Calculated properties

Compound; Case; Functional; Remark; Activation energy E_a with respect to the adsorbed reactant state [eV]; Transition state energy E_TS referenced to the free reactants [eV]; Reverse barrier height [eV]; Overall barrier height (largest energy of any state relative to any preceding state) [eV]
amorphous SiO2 with 4.1 F per nm²; etch step (*O)3SiF + CF4(g) → (*O)2SiF2 + *OCF3 (CF4 breaking the Si-O back bond), at the Si that starts bonded to F at 1.56, O at 1.61, O at 1.62 and O at 1.64 Å, whose 1.64 Å bond breaks, 1.45 nm² cell; r2SCAN+rVV10; "this method missed its lab check on barriers; one patch of a glass that a learned potential made; one site of one small amorphous model; the surface is metastable, as it has a lower form"; 3.32; 2.98; 4.38; 3.32